First-principles data

When the (01-18) surface of Ca3HfP2Se2 (R-3m) (slab: large) is calculated with the study of adsorption in HSE06 (starting from r²SCAN+rVV10's structures), the adsorption energy of H2O by HSE06 is -0.69 eV.
We ran r2SCAN on W₄Ge (P4/nmm) and found that its volume is 15.6 Å³/atom.
When the (001) surface of TiSi₂O₆ (C2) is calculated with r2SCAN, the surface energy is 0.58 J/m2.
When Tc₂NiRu (Cmcm) is calculated with r2SCAN, the shear modulus is 155 GPa and the Young's modulus is 400 GPa.
When CsMg4Al8P3Te12 (I-4) is calculated with r2SCAN, the bulk modulus is 35 GPa.
We ran r2SCAN on Mg₄Zn₃O₇ (C2/m) and found that its bulk modulus is 177 GPa.
We ran r²SCAN+rVV10 on CsIr₄Al₃Ge (P4/nmm) and found that its volume is 17.8 Å³/atom.
We ran a learned potential, on a structure that the potential relaxed and DFT didn't on Ta₁₉C₂₀ (I4/m) and found that its volume by a learned potential, on a structure that it relaxed and DFT didn't is 11.21 Å³ per atom, its formation energy by a learned potential, on a structure that it relaxed and DFT didn't is -0.647 eV per atom and its energy above rivals by a learned potential, on a structure that it relaxed and DFT didn't is 70 meV per atom.
When Heusler Co₂NbGa is calculated with r2SCAN, the shear modulus is 100 GPa and the Young's modulus is 257 GPa.
We ran r²SCAN+rVV10 on K2Nd18Te21 (C2/m) and found that its bulk modulus is 42 GPa.
We ran r²SCAN+U on SrCo₂O₄ (P2₁/m) and found that its formation energy is -1.78 eV/atom.
When MnU₄N₈ (P1̄) is calculated with r2SCAN, the net magnetic moment is 0.54 μB/atom.
We ran an optimally tuned hybrid (PBE-based) on LiInO2 (R-3m) and found that its tuned share of exact exchange at short range is 23.7 % and its spread of the Wannier function that it's tuned on is 1.36 Å².
We ran r²SCAN+U on the (10-1) surface of MgMnMo2O8 (C2/m) and found that its surface energy is 0.44 J/m2.
We ran QSGW with the vertex on Al₂CO (Pna2₁) and found that its band gap by QSGW with the vertex is 4.60 eV and its least direct gap by QSGW with the vertex is 5.13 eV.
We ran r2SCAN on the (013) surface of VMo₂Si₆ (Immm) and found that its work function is 4.51 eV.
We ran r2SCAN on La₂Hf₂O₇ pyrochlore and found that its formation energy is -3.85 eV/atom.
When Si₁₂O₂₃ (P2) is calculated with r2SCAN, the density is 2.62 g/cm³, the energy above competing phases is 38 meV/atom and the cohesive energy is 6.41 eV/atom.
We ran a search for surface states (r²SCAN) on BaGe₄O₉ (P321) (remark: a learned potential puts a cut that couldn't be used 0.35 J/m² lower) and found that its calculated reach of empty surface states into the gap is 0.06 eV and its calculated reach of filled surface states into the gap is 1.36 eV.
When FeGaAlSe₄ (I4̄) is calculated with r2SCAN, the volume is 24.5 Å³/atom.
When LaMgSi (Pnma) is calculated with r2SCAN, the volume is 24.4 Å³/atom.
We ran r²SCAN+rVV10 on K₂SiAs₂ (Ibam) and found that its shear modulus is 12 GPa and its Young's modulus is 31 GPa.
When LiIn₂AlSb₂Te₂ (P4̄m2) is calculated with r²SCAN+rVV10, the volume is 32.1 Å³/atom.
When the (331) surface of C15 HfW₂ is calculated with r2SCAN, the work function is 3.80 eV.
When Ti₈Al₄CN₃ (P3̄m1) is calculated with r2SCAN, the surface energy of the lowest termination of the easiest face is 1.83 J/m² and the work function of the lowest termination of the easiest face is 4.17 eV.
When Ta₃O₂ (P4/mmm) is calculated with r2SCAN, the net magnetic moment is 0.00 μB/atom.
When LiLaNi (Pnma) is calculated with PBEsol, the formation energy is -0.13 eV/atom.
We ran r2SCAN on CsB₃C₂N₂ (P6̄) and found that its density is 3.04 g/cm³, its energy above competing phases is -27 meV/atom and its cohesive energy is 6.30 eV/atom.
We ran r2SCAN on Pt2SnGe (P-6m2) and found that its volume is 18.8 Å³/atom.
When PtGeTe (P213) is calculated with r2SCAN, the bulk modulus is 121 GPa.
We ran r2SCAN on Cu₇Se₄ (Cmm2) and found that its formation energy is -0.11 eV/atom.
When Ba₆V₁₂O₃₅(O₂) (P1) is calculated with r2SCAN, the shear modulus is 23 GPa and the Young's modulus is 61 GPa.